| crystal | symmetry | case | theory | remark | result |
|---|---|---|---|---|---|
| TaN | P-6m2 | Li migration by the interstitial mechanism | r2SCAN meta-GGA | - | Bader charge on Li at the saddle point 0.74 e; μ(Li) at the transition state 0 μB; relaxation volume at the saddle point 10.4 Å^3; shortest Li–N separation in the transition-state geometry 1.60 Å; shortest Li–Ta separation in the transition-state geometry 1.88 Å |
| Mo3Si | Pm-3n | Li on Mo's site | r2SCAN meta-GGA | - | net Bader charge of lithium 0.83 e; magnetic moment on the Li atom 0 μB; V_rel -2.2 Å^3; shortest lithium-molybdenum distance 2.41 Å; shortest lithium-silicon distance 2.67 Å |
| AlSb | F4̄3m | Li interstitial at the (111) intrinsic stacking fault, charge state +1 | r2SCAN (VASP) | - | QTAIM charge of Li at the energetically most favorable site in the fault 0.9 e; minimum Li–Al separation for the most stable site within the fault 2.897 Å; Bader charge of Li far from the fault 0.9 e; d_min(Li–Sb) far from the fault 2.718 Å |
| additional lithium atom in the amorphous Ta₇₅Si₂₅ matrix | - | initially placed in the largest voids and relaxed, averaged over sites | r2SCAN meta-GGA | a learned potential made the glass | QTAIM charge of Li at the saddle point of the hop with the smallest migration barrier 0.79 e; Bader volume of Li at the transition state of the easiest hop 2.7 Å^3; μ(Li) at the saddle point, lowest-barrier hop 0 μB; nearest-neighbor distance of Li at the saddle point of the lowest-barrier hop 2.30 Å |
| TiSi₂ | Cmcm | interstitial lithium (Liᵢ) diffusion, lattice constants a < c < b | r2SCAN meta-GGA | - | lithium Bader net charge in the minimum-energy state 0.76 e; magnetic moment of the lithium atom in the minimum-energy configuration 0 μB; relaxation volume in the lowest-energy state 12.2 Å^3; minimum Li-Si distance in the ground state 2.08 Å |
| NbN | P-6m2 | Li migration by the vacancy mechanism, on Nb's site, paired with a vacancy of Nb | r2SCAN meta-GGA | - | lithium Bader net charge in the minimum-energy state 0.88 e; magnetic moment of the lithium atom in the minimum-energy configuration 0 μB; relaxation volume in the lowest-energy state -7.7 Å^3; minimum Li-N distance in the ground state 2.17 Å; minimum Li-Nb distance in the ground state 2.74 Å |
| Ni₃Si | Pm3̄m | lithium diffusion by exchange with a vacancy, substitutional on the Ni site, paired with V_Ni | r2SCAN meta-GGA | - | lithium Bader net charge in the minimum-energy state 0.82 e; magnetic moment of the lithium atom in the minimum-energy configuration 0 μB; relaxation volume in the lowest-energy state -2.3 Å^3; minimum Li-Ni distance in the ground state 2.38 Å; minimum Li-Si distance in the ground state 2.50 Å |
| Ti₃SiC₂ | P6₃/mmc | lithium interstitial (Liᵢ) | r2SCAN meta-GGA | - | net Bader charge of lithium 0.78 e; magnetic moment on the Li atom 0 μB; V_rel 8.9 Å^3; shortest lithium-silicon distance 2.22 Å; shortest lithium-titanium distance 2.70 Å |
| TiC | Fm3̄m | interstitial lithium (Liᵢ) diffusion | r2SCAN meta-GGA | - | Bader charge on Li at the saddle point 0.78 e; μ(Li) at the transition state 0 μB; relaxation volume at the saddle point 10.7 Å^3; shortest Li–C separation in the transition-state geometry 1.73 Å; shortest Li–Ti separation in the transition-state geometry 1.91 Å |
| Mo | Im-3m | cleavage through a sheet of Li on Mo sites in the (100) plane, 2.52 Li per nm² or 1 per 4 primitive cells of the plane, neutral cell, cut between atomic planes 1.58 Å apart, with Li in the crystal before cleaving | r2SCAN meta-GGA | r2SCAN probably overstates the clean faces' magnetism | net Bader charge of lithium 0.83 e; shortest lithium-molybdenum distance 2.743 Å; out-of-plane expansion at the sheet -0.03 Å |